Within r²SCAN+rVV10, K2BeP2 (Pnma) is found to have an E_f of -0.55 eV per atom.

Within r²SCAN, GdBiThO2 (I4mm) is found to have a density of 10.11 g/cm3, an energy above the lowest-energy combination of other phases of 34 meV atom⁻¹ and a cohesive energy per atom of 6.50 eV per atom.

Within r²SCAN, TmAgSn (P-62m) (remark: 4f moments left out) is found to have a net magnetic moment μ of 0.00 Bohr magnetons per atom.

KMnO2 (C2/m) (transition: Néel) was studied in r²SCAN+U+rVV10 fit to orders, where its Curie–Weiss temperature ΘCW from exchange parameters fitted to magnetic orderings equals -200 K.

Tl2PtBrCl3 (Amm2) was studied in HSE, where its calculated minimum direct band gap equals 3.05 eV.

Within r²SCAN, Ca2PtIn (Fm-3m) is found to have a net magnetic moment μ of 0.00 Bohr magnetons per atom.

Within HSE, Pb2SI2 (P-4m2) is found to have a calculated minimum direct band gap of 2.62 eV.

Mn3NiZnB4 (Imm2) was studied in r²SCAN, where its E_f equals -0.30 eV per atom.

MnOF2·2H2O (C2/m) was studied in r²SCAN+rVV10, where its density equals 2.84 g/cm3, its energy above the lowest-energy combination of other phases equals 59 meV atom⁻¹ and its cohesive energy per atom equals 3.91 eV per atom.

Within r²SCAN, MnCrSbO6 (P42nm) is found to have an E_f of -1.97 eV per atom.

Within GGA-PBE, Cs2PtBi2 (Cmcm) is found to have a calculated minimum direct band gap of 0.46 eV.

Lu5Fe2O12 (C2) was studied in r²SCAN+U, where its maximum on-site magnetic moment equals 3.29 μ_B, its μ_0M_s equals 0.36 T and its energy of the lowest non-ferromagnetic order relative to the ferromagnetic state equals 2 meV per magnetic atom.

Within r²SCAN, Li9Ir4Ga5 (P-3m1) is found to have a V/N of 13.4 Å³/atom.

Within r²SCAN+rVV10, Na2BaSnS4 (I-42m) is found to have an energy above the lowest-energy combination of other phases of 13 meV atom⁻¹.

ordered ZnSnSb0.5P1.5 (R3m) was studied in r²SCAN, where its calculated band gap Eg equals 0.00 eV.

Within r²SCAN+U, MnGe(BO3)2 (R-3) is found to have a V/N of 9.2 Å³/atom.

Within spin-polarised G0W0@HSE06, iron(II) oxide (C2/c) (start: HSE06) is found to have an energy of the lowest unoccupied d state relative to the CBM (G0W0 on HSE06) of 1.20 eV.

HgTlSi5As3 (P3m1) was studied in r²SCAN+rVV10, where its density equals 5.36 g/cm3, its energy above the lowest-energy combination of other phases equals 92 meV atom⁻¹, its cohesive energy per atom equals 3.62 eV per atom and its DOS(EF) equals 0.11 per eV per atom.

SrCu2Sb2 (P4/nmm) was studied in r²SCAN, where its density equals 6.79 g/cm3, its energy above the lowest-energy combination of other phases equals -2 meV atom⁻¹, its cohesive energy per atom equals 3.44 eV per atom and its DOS(EF) equals 0.29 per eV per atom.

Within diffusion Monte Carlo on cohesion (with LDA's fixed nodes, against r²SCAN), alpha-TeO2 (P41212) is found to have a DMC correction to the cohesive energy of -0.23 eV per atom.

Within HSE, K2InBrF4 (P4/mmm) is found to have a calculated minimum direct band gap of 3.05 eV.

Within r²SCAN, BaAuRuO5 (Cmcm) is found to have a calculated minimum direct band gap of 0.76 eV.

Within HSE, PbHgF3 (I4/mmm) is found to have a V/N of 17.8 Å³/atom.

Within GGA-PBE, Zr2O3 (P-4m2) is found to have an E_f of -3.08 eV per atom.